Crystal & Symmetry & System & Functional & Remark & Result \\
\hline
monoclinic Ca$_2$HfZrO$_6$ & P2$_1$/c & Al$_{\mathrm{Hf}}$ & HSE06 & - & (+2/+1) double donor level above the valence band 0.52 eV; (+2/+1) double donor level below the conduction band 5.34 eV; (+1/-1) transition level above the valence band 1.12 eV; (+1/-1) transition level below the conduction band 4.74 eV \\
Sc2S3 & P-1 & F on S's site, site 2i at 0.35 0.22 0.38 & HSE06 & - & (+1/0) donor level above the valence band 2.19 eV; (+1/0) donor level below the conduction band 0.04 eV \\
Na5Pr4Si4O16F & I-4 & S on F's site & r2SCAN with HSE06 band edges & further charges may be stable; 4f levels left out & (+3/+1) transition level above the valence band 1.50 eV; (+3/+1) transition level below the conduction band 4.74 eV; (+1/-1) transition level above the valence band 2.29 eV; (+1/-1) transition level below the conduction band 3.95 eV \\
Li4SrP2 & R-3m & O on P's site & HSE06 & - & (+1/0) donor level above the valence band 1.62 eV; (+1/0) donor level below the conduction band 0.03 eV; (0/-1) acceptor level above the valence band 1.65 eV; (0/-1) acceptor level below the conduction band 0.00 eV \\
monoclinic InAlTe$_3$ & Cc & V$_{\mathrm{Al}}$ & HSE06 & - & (-2/-3) triple acceptor level above the valence band 1.36 eV; (-2/-3) triple acceptor level below the conduction band 0.25 eV \\
zircon-type ZrSiO$_4$ & - & Si$_{\mathrm{i}}$ & HSE06 & - & (-2/-4) transition level above the valence band 6.00 eV; (-2/-4) transition level below the conduction band 0.44 eV \\
orthorhombic LaInS$_3$ & Pnma & V$_{\mathrm{In}}$ & HSE06 & further charges may be stable & (+1/-1) transition level above the valence band 0.95 eV; (+1/-1) transition level below the conduction band 0.84 eV; (-1/-3) transition level above the valence band 1.33 eV; (-1/-3) transition level below the conduction band 0.46 eV \\
triclinic Ge$_4$Se$_3$S & P$\bar{1}$ & Se$_{\mathrm{i}}$ & r2SCAN+rVV10 with HSE06 band edges & further charges may be stable & (+2/0) transition level above the valence band 0.15 eV; (+2/0) transition level below the conduction band 1.30 eV; (0/-2) transition level above the valence band 0.90 eV; (0/-2) transition level below the conduction band 0.55 eV \\
tetragonal Zn$_2$TeSe & P$\bar{4}$m2 & Al$_{\mathrm{Zn}}$ & r2SCAN+rVV10 with HSE06 band edges & - & (+1/0) donor level above the valence band 1.97 eV; (+1/0) donor level below the conduction band 0.02 eV \\
orthorhombic PtP$_2$O$_6$ & Pmna & S$_{\mathrm{O}}$, site multiplicity 8, Wyckoff letter i, coordinates 0.11, 0.26, 0.83 & r2SCAN with HSE06 band edges & - & (+1/0) donor level above the valence band 0.51 eV; (+1/0) donor level below the conduction band 3.88 eV \\
4H-SiC & P6$_3$mc & (V$_{\mathrm{C}}$ + Si$_{\mathrm{C}}$) complex & HSE06 & Si_C–v_C(-2) can rearrange into a lower defect; Si_C–v_C can rearrange into a lower defect & (-1/-2) double acceptor level above the valence band 3.07 eV; (-1/-2) double acceptor level below the conduction band 0.07 eV \\
rhombohedral MgCdSe$_2$ & R3m & In$_{\mathrm{Cd}}$ & DD-RSH-CAM & further charges may be stable & (+1/0) donor level above the valence band 2.98 eV; (+1/0) donor level below the conduction band 0.04 eV \\
alpha-KHF2 & I4/mcm & interstitial Li & HSE06 & - & (+1/0) donor level above the valence band 9.18 eV; (+1/0) donor level below the conduction band 0.22 eV \\
rhombohedral Sb$_2$Te$_2$S & R$\bar{3}$m & H$_{\mathrm{i}}$ & HSE06 & - & (+1/0) donor level above the valence band 0.46 eV; (+1/0) donor level below the conduction band 0.00 eV \\
diamond cubic Si & Fd$\bar{3}$m & (Ni$_{\mathrm{i}}$ + Ge$_{\mathrm{Si}}$) complex & HSE06 & Ge_Si–Ni_i(+1) is lower with its parts further apart; Ge_Si–Ni_i(0) is lower with its parts further apart & (+1/0) donor level above the valence band 0.03 eV; (+1/0) donor level below the conduction band 1.11 eV \\
ferroelectric LiNbO3 & R3c & Sb on Nb's site & DD-RSH-CAM & - & (+4/+1) transition level above the valence band 1.73 eV; (+4/+1) transition level below the conduction band 4.48 eV; (+1/0) donor level above the valence band 1.78 eV; (+1/0) donor level below the conduction band 4.43 eV; (0/-1) acceptor level above the valence band 5.22 eV; (0/-1) acceptor level below the conduction band 0.99 eV \\
zinc blende AlAs & - & (V$_{\mathrm{As}}$ + O$_{\mathrm{As}}$) complex & r2SCAN & the host may rearrange around O_As–v_As(+2); O_As–v_As can rearrange into a lower defect; at or just beyond a band edge in HSE06 & (+4/+2) transition level above the valence band -0.32 eV \\
monoclinic Cu$_2$CdSiSeS$_3$ & Cm & F$_{\mathrm{S}}$, 4b (0.36, 0.28, 0.23) & DD-RSH-CAM & - & (+1/0) donor level above the valence band 2.30 eV; (+1/0) donor level below the conduction band 0.36 eV; (0/-1) acceptor level above the valence band 2.50 eV; (0/-1) acceptor level below the conduction band 0.16 eV \\
trigonal Hf$_2$(CN$_2$)N$_2$ & P$\bar{3}$m1 & V$_{\mathrm{N}}$, Wyckoff position 2d (1/3, 2/3, 0.61) & HSE06 & further charges may be stable & (+3/+2) triple donor level above the valence band 1.12 eV; (+3/+2) triple donor level below the conduction band 2.42 eV; (+2/+1) double donor level above the valence band 1.53 eV; (+2/+1) double donor level below the conduction band 2.01 eV; (+1/-1) transition level above the valence band 3.21 eV; (+1/-1) transition level below the conduction band 0.34 eV \\
ZnCN2 & I-42d & N on Zn's site & DD-RSH-CAM & - & (0/-1) acceptor level above the valence band 2.13 eV; (0/-1) acceptor level below the conduction band 4.18 eV \\
monoclinic HfZrO$_4$ & Pc & (V$_{\mathrm{O}}$ + La$_{\mathrm{Hf}}$) complex, atomically ordered alloy & HSE06 & - & (-1/-2) double acceptor level above the valence band 5.17 eV; (-1/-2) double acceptor level below the conduction band 0.41 eV; (-2/-3) triple acceptor level above the valence band 5.19 eV; (-2/-3) triple acceptor level below the conduction band 0.39 eV \\
rhombohedral Cu$_4$SnP$_{10}$ & R3m & Ge$_{\mathrm{P}}$, 9b (0.17, 0.83, 0.33) & r2SCAN with HSE06 band edges & - & (0/-1) acceptor level above the valence band 0.19 eV; (0/-1) acceptor level below the conduction band 0.85 eV \\
CrVO4-type InPO4 & Cmcm & C on O's site, site 8f at 0 0.25 0.06 & r2SCAN with HSE06 band edges & - & (+2/+1) double donor level above the valence band 1.64 eV; (+2/+1) double donor level below the conduction band 2.82 eV; (-1/-2) double acceptor level above the valence band 4.12 eV; (-1/-2) double acceptor level below the conduction band 0.35 eV \\
orthorhombic Ta$_2$Sb$_2$S$_7$ & Imm2 & N$_{\mathrm{S}}$, 4d site at (0, 0.11, 0.85) & r2SCAN+rVV10 with HSE06 band edges & further charges may be stable & (0/-1) acceptor level above the valence band 0.09 eV; (0/-1) acceptor level below the conduction band 0.56 eV \\
alpha-Al2O3 & R-3c & Mg on Al's site next to interstitial Cu & HSE06 & the host may rearrange around Mg_Al–Cu_i(-2); Mg_Al–Cu_i can rearrange into a lower defect & (0/-2) transition level above the valence band 7.61 eV; (0/-2) transition level below the conduction band 0.50 eV \\
tetragonal SrLa$_2$S$_2$F$_4$ & I4/mmm & S$_{\mathrm{F}}$ & HSE06 & - & (+1/-1) transition level above the valence band 1.20 eV; (+1/-1) transition level below the conduction band 1.55 eV \\
orthorhombic Ba(NO$_3$)Cl & Pnma & S$_{\mathrm{Cl}}$ & r2SCAN with HSE06 band edges & - & (0/-1) acceptor level above the valence band 2.88 eV; (0/-1) acceptor level below the conduction band 2.02 eV \\
AgHg2AlTe4 & I-42m & F on Te's site & HSE06 & further charges may be stable & (+1/-1) transition level above the valence band 0.92 eV; (+1/-1) transition level below the conduction band 0.05 eV \\
cubic ZnTe & - & Cr$_{\mathrm{i}}$ & r2SCAN+rVV10 with HSE06 band edges & - & (+2/+1) double donor level above the valence band 0.20 eV; (+2/+1) double donor level below the conduction band 2.12 eV \\
double perovskite Ba$_2$MgMoO$_6$ & - & La$_{\mathrm{Ba}}$ & r2SCAN with HSE06 band edges & further charges may be stable; Its formation energy is below zero at every Fermi level, so either the crystal takes up this defect in bulk, or a competing phase that would limit it isn't listed & (+1/0) donor level above the valence band 2.86 eV; (+1/0) donor level below the conduction band 0.59 eV \\
YCuSe2 & P2/m & interstitial Y & r2SCAN with HSE06 band edges & - & (+1/0) donor level above the valence band 1.58 eV; (+1/0) donor level below the conduction band 0.02 eV \\
orthorhombic CsSmSiS$_4$ & P2$_1$2$_1$2$_1$ & Sm$_{\mathrm{Cs}}$ & DD-RSH-CAM & 4f levels left out & (+2/+1) double donor level above the valence band 2.70 eV; (+2/+1) double donor level below the conduction band 1.98 eV; (+1/0) donor level above the valence band 3.66 eV; (+1/0) donor level below the conduction band 1.01 eV; (0/-1) acceptor level above the valence band 4.30 eV; (0/-1) acceptor level below the conduction band 0.38 eV \\